DFT results

Within r2SCAN+DMFT at 600 K with J = 0.88 eV and a fixed double counting, MnCoAl2 [I4/mmm, #139] (j: 0.88, double counting: fixed, bands: r2scan, kelvin: 600) is found to have a resistivity's change with a tenth of the assumed scattering rate of 16 %, a paramagnet's power factor at 600 K by DMFT of 0.5 μW/(cm K²) and a paramagnet's electronic thermal conductivity at 600 K by DMFT of 11.6 W/(m K).
Within r2SCAN with independent particles and HSE06's gap, where absorption reaches 1 per μm, YAgW2O8 [C2/m, #12] is found to have a photon energy at which absorption reaches 1 per μm of 4.80 eV.
Within r2SCAN+rVV10, Sc3AsTe2 [C2/m, #12] is found to have a net magnetic moment of 0.00 μB/atom.
Within HSE06 hybrid DFT, Rb2Pb4O7 [P-1, #2] (temperature: 300) is found to have a lattice thermal conductivity along c at 300 K by the Boltzmann equation in HSE06 of 1.01 W/(m K).
Within r2SCAN meta-GGA, the (001) surface of Rb5Sb2P2 [C2/m] is found to have an ionization energy of 1.92 eV.
Within r2SCAN meta-GGA, the (10-12) face of NiAs-type VP is found to have a work function of 4.54 eV.
Within r2SCAN meta-GGA, HfTi2C2 [R-3m, #166] is found to have a density of 7.53 g/cm³, an energy above competing phases of 71 meV/atom, a cohesive energy of 7.03 eV/atom and a states at Fermi level of 0.55 per eV per atom.
Within r2SCAN, for the best-conducting or the mean polarisation, La2Bi2O7 [Fd-3m] is found to have an energy of the lowest plasmon for the best-conducting or the mean polarisation of 0.91 eV.
BiMg2FeO6 [R3, #146] was studied in r2SCAN+U, where its shear modulus equals 85 GPa and its Young's modulus equals 217 GPa.
Within HSE06 hybrid DFT, BaGdO2 [R-3m, #166] is found to have a highest vibration at Γ, without the longitudinal shift, in HSE06 of 394 cm⁻¹.
Within r2SCAN+rVV10, ErOBr [P4/nmm, #129] is found to have a lattice thermal conductivity along a at 300 K by the Boltzmann equation in r2SCAN of 9.58 W/(m K), a lattice thermal conductivity along b at 300 K by the Boltzmann equation in r2SCAN of 9.58 W/(m K), a lattice thermal conductivity along c at 300 K by the Boltzmann equation in r2SCAN of 0.90 W/(m K), a free path beyond which half of the heat is carried at 300 K by the Boltzmann equation in r2SCAN of 14.4 nm, a mean lattice thermal conductivity with one isotope of each element at 300 K by the Boltzmann equation in r2SCAN of 6.75 W/(m K) and a share of the heat-carrying phonons' scattering that is by four-phonon collisions at 300 K by the Boltzmann equation in r2SCAN of 13.7 %.
Within r2SCAN meta-GGA, FeB [I41/amd] is found to have a density of 6.78 g/cm³, an energy above competing phases of 8 meV/atom, a cohesive energy of 5.69 eV/atom and a states at Fermi level of 0.42 per eV per atom. In experiments on FeB (Pnma), the density is 6.75 g/cm³.
Within r2SCAN meta-GGA, Pb2IClF2 [P4mm, #99] is found to have an electronic permittivity by r2SCAN of 4.99.
Within PBE0, Ca2HfO4 [Pbca] is found to have a formation energy of -3.32 eV/atom.
The (10-14) face of Li3Sn4Se8 [R-3m, #166] was studied in r2SCAN+rVV10, where its work function equals 4.33 eV.
Within r2SCAN meta-GGA, SrCaPb2O6 [Pmc21, #26] is found to have a bulk modulus of 126 GPa.